compound  case  method  remark  result
α-cristobalite SiO2(101) slab bearing 4.9 single silanols (≡Si-OH) per square nanometer of surface  band of the Si-O stretch of OH bonded to Si (mixed with the bend of OH bonded to Si; motion of the slab's own bonds; the higher in wavenumber of 2 such; one mode per cell) at the reacting site after the step O-SiMe3* + MoO2Cl2 → O-MoO2Cl* + SiMe3Cl (earlier: SiMe3(NMe2) binds at O-H and loses NMe2 as HNMe2), 1.6 nm² surface cell  DFT-PBEsol  not checked against measurements; the product may have lower forms; rough, from few k-points  IR intensity per cell summed over both in-plane directions 110 km/mol
otherwise hydrogen-terminated Si(110) surface  band of the Si-H stretch of SiH bonded to three Si (4 modes per cell) at the reacting site after the step SnCl4(g) → SnCl3* + Cl* (at two bonded surface atoms (bare Si and bare Si)), 1.3 nm² surface cell  DFT-PBEsol  not checked against measurements; the product may have lower forms  infrared intensity per cell for polarization perpendicular to the surface 8.0 km/mol
α-Al2O3(0001) (hydroxylated, bridging OH: 15.3 nm⁻²)  band of the symmetric Ru-C stretch of CH bonded to two C and Ru (one mode per cell) at the reacting site after the step O-H* + Ru(EtCp)2 → O-Ru(EtCp)* + EtCpH, 1.4 nm² surface cell  r²SCAN+rVV10  not checked against measurements; the product may have lower forms; less sure, as it couples to atoms that were held  infrared intensity per cell for polarization perpendicular to the surface 2.2 km/mol
(0001) surface of β-Si3N4 bearing 6.0 NH2 and 6.0 NH per square nanometer  band of the C-C stretch of CH bonded to two C (mixed with the bend of CH bonded to two C; the highest in wavenumber of 3 such; 2 modes per cell) at the reacting site after the step N-H* + SiPh(OMe)3 → N-SiPh(OMe)2* + MeOH, 1.5 nm² surface cell  DFT-PBEsol  not checked against measurements; the product may have lower forms; rough, from few k-points  IR intensity per cell summed over both in-plane directions 1.5 km/mol
amorphous InGaZnO4 with 6.9 OH/nm²  band of the Ga-O stretch of O bonded to Ga and Si (mixed with the antisymmetric Si-Cl stretch of Cl bonded to Si; Si-Cl stretch of Cl bonded to Si; one mode per cell) at the reacting site after the step O-H* + Si2Cl6 → O-Si(SiCl3)Cl2* + HCl (SiCl3 = trichlorosilyl), 1.2 nm² surface cell  r²SCAN+rVV10  not checked against measurements; one small patch, and a learned potential made the glass; the product may have lower forms  infrared intensity per cell for polarization perpendicular to the surface 110 km/mol
adsorbate-free Mo(110)  band of the up-and-down vibration of H bonded to three Mo (mixed with the in-plane vibration of H bonded to three Mo; one mode per cell) at the reacting site after the step Et* → CH2=CH2* + H* (earlier: Et is adsorbed alone), 1.1 nm² surface cell  rev-vdW-DF2  not checked against measurements; the product may have lower forms  infrared intensity per cell for polarization perpendicular to the surface 0.4 km/mol
adsorbate-free Ir(111)  band of the C-H stretch of CH3 bonded to N (the 2nd highest in wavenumber of 3 such; one mode per cell) at the reacting site before the step NMe2* + H* → HNMe2 (earlier: HNMe2 dissociates at a bond to H), 1.0 nm² surface cell  DFT-PBEsol  not checked against measurements  infrared intensity per cell for polarization perpendicular to the surface 1.9 km/mol
bare Ru(0001)  band of the antisymmetric C-H stretch of CH3 bonded to N (2 modes per cell) at the reacting site before the step NMe2* → NMe* + CH3* (earlier: NMe2 is adsorbed alone), 1.0 nm² cell  DFT-PBEsol  not checked against measurements  infrared intensity per cell for polarization perpendicular to the surface 0.0 km/mol
hydroxylated monoclinic HfO2(-111) slab carrying 2.3 bridging and 2.3 terminal OH groups per square nanometer  band of the Hf-O stretch of OH bonded to Al and Hf (one mode per cell) at the reacting site after the step O-H* + AlEt3 → O-AlEt2* + C2H6, 1.3 nm² surface cell  DFT-PBEsol  not checked against measurements; the product may have lower forms  infrared intensity per cell for polarization perpendicular to the surface 3.1 km/mol
adsorbate-free Rh(111)  band of the bend of CH bonded to two C and Ru (the 5th highest in wavenumber of 6 such; 2 modes per cell) at the reacting site after the step RuCp2 → Ru(C5H5)* + C5H5*, 1.0 nm² surface cell  DFT-PBEsol  not checked against measurements; the product may have lower forms  infrared intensity per cell for polarization perpendicular to the surface 0.2 km/mol